Computed values

GGA-PBE predicts that cadmium dolomite (CdMgC$_2$O$_6$) has a theoretical widest gap near the Fermi level of 3.512 eV and a theoretical gap between filled and empty levels of 3.512 eV.
GLLB-SC gives a two-dimensional structure of 1T-hafnium disulfide (No. 164) (thickness 1 layer) a mean electron effective mass of 0.45 m_e.
Experimentally, Te (P3121) has a vacancy formation energy of 0.8 eV (single crystal, approximate, from quenched-in acceptor concentration attributed to vacancies, quenching). MACE-MPA-0+D3(BJ) (machine-learned potential) gives a neutral V$_\text{Te}$ center in tellurium-I (biaxially strained by +1% in the (0001) plane, supercell of 27 atoms, pure-element chemical potentials) (remark: doubtful) a formation energy of 0.7 eV.
GGA-PBEsol predicts that Pd$_3$AgCo$_4$ (No. 166) has a volume of 13 Å³/atom.
HSE06@PBE gives a (11-20) slab of lanthanum yttrium oxide (LaYO$_3$) (No. 156) (d$_{slab}$ = 3.8 Å) an electron affinity of 1.2 eV.
RPBE gives Bi substituting for Ge (site 2 of 3) in Ge3Si5 (R3m) (1 in 12) (remark: doubtful: it includes the strain energy of another functional's geometry) a substitution energy of 1.6 eV.
GGA-PBEsol gives a neutral V$_\text{Al}$ center in fcc aluminum (27 atoms per supercell) (remark: doubtful: the k-mesh, or the interpolation on it, may be too coarse) a density of states within about 0.4 eV of the Fermi level of 0.365 states/eV per atom.
SevenNet-l3i5 (machine-learned potential) gives the (110) NiCo$_2$Si$_6$ surface (No. 71) (d$_{slab}$ = 12.2 Å) a surface energy of 1.2 J/m2.
GGA-PBEsol predicts that AgCsF$_3$ (No. 140) has a density of states within about 0.2 eV of the Fermi level of 0.219 states/eV per atom.
Experimentally, SiC (phase not stated) has a mean surface energy of 2.8 J/m² (ceramic). GGA-PBE gives a (10-10) slab of silicon carbide (SiC) (No. 194) (d$_{slab}$ = 7.5 Å) a surface energy of 2.9 J/m2.
vdW-DF-C09 gives chromium(III) oxychloride (CrOCl) (No. 59) a net magnetic moment of 1.0 μB/atom.
r²SCAN predicts that SnSi3GeC5 (C2221) has an energy of mixing from SnSi4C5 and SnGe4C5 in the I-4m2 structure of 4.241 meV/atom.
LAK gives rock-salt tantalum carbide (No. 225) (remark: doubtful) a density of states within about 0.4 eV of the Fermi level of 0.286 states/eV per atom.
HSE gives a neutral V$_\text{O}$ center (2-fold site) in bismuth antimonate (BiSbO$_4$) (No. 65) (24 atoms per supercell) a theoretical widest gap near the Fermi level of 2.488 eV and a theoretical gap between filled and empty levels of 2.488 eV.
GGA-PBE gives the (11-20) NiCoFe surface (No. 156) (d$_{slab}$ = 10.0 Å) a density of states within about 0.2 eV of the Fermi level of 0.941 states/eV per atom, a spin polarisation near the Fermi level of -66.06 % and a largest spin moment on one atom of 2.822 μB.
GGA-PBEsol gives the point defect Va_Mo⁰ in MoPO₅ (P4/n) (relative to the pure elements, supercell of 28 atoms) a formation energy of 9.7 eV.
revPBE gives Al$_4$NiPt$_3$ (No. 146) (remark: doubtful) a density of states within about 0.4 eV of the Fermi level of 0.200 states/eV per atom.
When Fe0.5Ni0.5 (alloy, Fm-3m) is measured, the ordered moment is 2.6 μB (for Fe, neutron diffraction and magnetometry). GGA-PBE predicts that L10 NiFe (P4/mmm) has a density of states within about 0.2 eV of the Fermi level of 0.632 states/eV per atom, a mean Fermi velocity of 4.527 10⁵ m/s, a spin polarisation near the Fermi level of -46.94 % and a largest spin moment on one atom of 2.652 μB.
MACE-MPA-0 (machine-learned potential) predicts that the (11-20) surface of AlB2-type LuB2 (P6/mmm) (6.4 Å film) has a surface energy of 2.5 J/m2.
LDA gives an Al$_\text{Si}$ center (site 2 of 2) in Ge$_3$Si$_3$N$_8$ (No. 5) (1 of 6 replaced) a net spin moment of the cell of 1 μB and a largest spin moment on one atom of 0.045 μB.
GGA-PBE gives the (001) FeSi-type cobalt monogermanide surface (d$_{slab}$ = 9.3 Å) a mean distance to the nearest neighbour of 2.366 Å, a distance between the film's outermost nuclei of 7.904 Å and a shortest distance between two atoms of 2.325 Å.
HSE06@PBE predicts that the (100) Al$_3$Ga$_2$Sb$_5$ surface (No. 5) (d$_{slab}$ = 19.4 Å) has a theoretical smallest direct gap of 0.973 eV.
LDA predicts that a vanadium-on-W substitution in WNbSe$_4$ (No. 164) (1 of 6 replaced) (remark: doubtful: it includes the strain energy of another functional's geometry) has a substitution energy of -0.5 eV.
rev-vdW-DF2 gives an In$_\text{Mo}$ center in MoWTe$_4$ (No. 187) (-1.5% (0001) epitaxial strain, dopant fraction 1/4) a lattice constant a of 3.496 Å, a lattice constant c of 14.65 Å, a mean distance from the doped site to its 6 nearest neighbours of 2.928 Å and a change in volume per atom of 3.453 %.
BLYP gives a S$_\text{C}$ center in TaScC$_2$ (No. 166) (1 of 14 replaced) (remark: doubtful: it includes the strain energy of another functional's geometry) a substitution energy of -0.6 eV.
GGA-PBEsol predicts that Ga$_3$PAsSb (No. 156) (remark: doubtful) has a shear modulus (Hill average) of 37.60 GPa, a Young's modulus (Hill average) of 94.59 GPa, an elastic constant C11 of 118.4 GPa, an elastic constant C12 of 41.93 GPa, an elastic constant C13 of 32.39 GPa and an elastic constant C33 of 136.0 GPa.
GGA-PBEsol gives a (11-20) slab of Al$_3$Ag (approximately 10 Å thick, with Hg on the outermost Ag sites) a density of states within about 0.2 eV of the Fermi level of 0.440 states/eV per atom.
r²SCAN gives Sn$_2$Si$_2$Ge$_3$C (No. 160) (remark: doubtful: it includes the strain energy of another functional's geometry) an energy of mixing from SnSiGe2 and SnSiC2 in the R3m structure of 120.2 meV/atom.
GFN1-xTB (tight binding) gives Ni$_2$IrCoSi$_4$ (No. 11) (remark: doubtful: it relaxed to a cell whose proportions differ from the given one's by over 8%) a bulk modulus of 127 GPa.
Measurements on undoped SnS2 (hexagonal, P-3m1) find a band gap of 2.3 eV. r²SCAN gives a Se$_\text{S}$ center in tin disulfide (SnS$_2$) (No. 141) (1 of 16 replaced) a theoretical widest gap near the Fermi level of 1.375 eV and a theoretical gap between filled and empty levels of 1.375 eV.
GGA-PBE gives the (10-10) surface of HfTi2N3 (P-3m1) (5.4 Å film) a mean distance to the nearest neighbour of 1.958 Å, a distance between the film's outermost nuclei of 4.178 Å and a shortest distance between two atoms of 1.917 Å.
rev-vdW-DF2 predicts that a two-dimensional structure of chromium(III) chloride (CrCl$_3$) (No. 153) (2 monolayers) has an ionization energy of 6.7 eV.